We ran r2SCAN meta-GGA on WRu [#221] (at the lattice parameters of TiRu) and found that its DOS near EF (about ±0.2 eV) is 1.082 states/eV per atom, its average electron speed at the Fermi level is 5.122 10⁵ m/s, its spin polarization around the Fermi energy is 28.78 %, its elastic stiffness constant C11 is 236.6 GPa, its elastic stiffness constant C12 is 417.8 GPa and its elastic stiffness constant C44 is 131.7 GPa.
When CoRuCuAl2 [#99] (sheared by +1.8% between the [001] and [100] axes) is calculated with GGA-PBEsol, the DOS near EF (about ±0.2 eV) is 0.705 states/eV per atom, the ΔE vs. the undeformed cell is 1.653 meV/atom and the shear stress τ is 2.408 GPa.
We ran DFT-LDA on Pt2IrNiSi4 [Pm] and found that its DOS near EF (about ±0.2 eV) is 0.250 states/eV per atom.
We ran GGA-PBEsol on Ru3Ni [#25] (ε_biax = -0.75% in the (001) plane) and found that its DOS near EF (about ±0.2 eV) is 1.006 states/eV per atom, its average electron speed at the Fermi level is 3.522 10⁵ m/s, its ΔE vs. the undeformed cell is 2.978 meV/atom and its average of the two in-plane principal stresses (tension taken as positive) is -4.618 GPa.
We ran GGA-PBEsol on IrMn8 [#139] (at the lattice parameters of IrNi8) (remark: doubtful: two programs disagree under PBEsol) and found that its DOS near EF (about ±0.2 eV) is 1.461 states/eV per atom.
We ran GGA-PBEsol on Nb3Sb2 [#166] (under 1 GPa) and found that its DOS near EF (about ±0.2 eV) is 0.699 states/eV per atom.
We ran GGA-PBEsol on Y2Ni4In3 [#164] (at the lattice parameters of Y2Pd4In3) and found that its DOS near EF (about ±0.2 eV) is 0.721 states/eV per atom.
When Fe5CoPd2Ni2 [P4/mmm] (+2% biaxial strain in the (001) plane) is calculated with HSE06 hybrid DFT (remark: doubtful: it relaxed to a cell whose proportions differ from the given one's by over 8%), the DOS near EF (about ±0.2 eV) is 0.288 states/eV per atom, the spin polarization around the Fermi energy is -23.00 %, the maximum local spin moment is 3.604 μB, the ΔE vs. the undeformed cell is 6.480 meV/atom and the average of the two in-plane principal stresses (tension taken as positive) is 1.318 GPa.
When TaW4Ru4 [#139] is calculated with HISS, the DOS near EF (about ±0.2 eV) is 0.409 states/eV per atom.
When Pt2In [#194] (under 5 GPa) is calculated with GGA-PBEsol, the DOS near EF (about ±0.2 eV) is 0.294 states/eV per atom.
We ran optB88-vdW on Mg3Pt2Sn2 [#166] and found that its DOS near EF (about ±0.2 eV) is 0.275 states/eV per atom.
We ran GGA-PBEsol on B2 TiRu [Pm-3m] (+2.25% shear strain between [110] and [001]) and found that its DOS near EF (about ±0.2 eV) is 0.253 states/eV per atom, its average electron speed at the Fermi level is 7.297 10⁵ m/s, its ΔE vs. the undeformed cell is 2.002 meV/atom and its shear stress τ is 2.067 GPa.
We ran r2SCAN meta-GGA on ZrMo2 [Fd-3m] (on the lattice of ZrCo2) and found that its DOS near EF (about ±0.2 eV) is 0.564 states/eV per atom.
We ran GGA-PBEsol on MnB4 [#58] (ε_[001] = -0.75%, uniaxial) and found that its DOS near EF (about ±0.2 eV) is 0.198 states/eV per atom, its spin polarization around the Fermi energy is -11.96 %, its maximum local spin moment is 0.541 μB, its ΔE vs. the undeformed cell is 0.629 meV/atom and its longitudinal stress in uniaxial tension (+) or compression (−) is -3.476 GPa.
We ran DFT-LDA on Ti3Mo5 [#123] (ε_biax = -2.4% in the (110) plane) and found that its DOS near EF (about ±0.2 eV) is 1.039 states/eV per atom.
We ran MS-B86bl on Nb7Mo [P4/mmm] (+0.75% biaxial strain in the (110) plane) and found that its DOS near EF (about ±0.2 eV) is 1.306 states/eV per atom.
When Mg2Y6N [Fm-3m] (-2.4% biaxial strain in the (001) plane, other dimensions held) is calculated with r2SCAN meta-GGA, the DOS near EF (about ±0.2 eV) is 0.801 states/eV per atom, the ΔE vs. the undeformed cell is 12.56 meV/atom and the average of the two in-plane principal stresses (tension taken as positive) is -3.278 GPa.
We ran GGA-PBEsol on infinite-layer SrCuO2 (ε_biax = -2.4% in the (100) plane) and found that its DOS near EF (about ±0.2 eV) is 0.178 states/eV per atom, its average electron speed at the Fermi level is 6.718 10⁵ m/s, its ΔE vs. the undeformed cell is 10.86 meV/atom and its average of the two in-plane principal stresses (tension taken as positive) is -5.885 GPa.
We ran optPBE-vdW on ZrNb2SiC4 [#160] and found that its DOS near EF (about ±0.2 eV) is 0.212 states/eV per atom.
When TaNbCN [#166] (ε_[0001] = +3.6%, uniaxial) is calculated with r2SCAN meta-GGA, the DOS near EF (about ±0.2 eV) is 0.266 states/eV per atom, the ΔE vs. the undeformed cell is 17.64 meV/atom and the longitudinal stress in uniaxial tension (+) or compression (−) is 14.39 GPa.
When NiPd3 [Cmmm] is calculated with DFT-LDA, the DOS near EF (about ±0.2 eV) is 1.763 states/eV per atom, the average electron speed at the Fermi level is 2.525 10⁵ m/s, the spin polarization around the Fermi energy is -53.07 % and the maximum local spin moment is 0.905 μB.
When V8Ta [#139] ((001) plane strained biaxially by +1.5%, remaining dimensions unchanged) is calculated with r2SCAN meta-GGA, the DOS near EF (about ±0.2 eV) is 1.588 states/eV per atom and the average of the two in-plane principal stresses (tension taken as positive) is 5.995 GPa.
When CdPbAsSb [I212121] is calculated with DFT-LDA, the DOS near EF (about ±0.2 eV) is 0.126 states/eV per atom.
We ran r2SCAN meta-GGA on WTi2Si3 [#38] and found that its DOS near EF (about ±0.2 eV) is 0.416 states/eV per atom.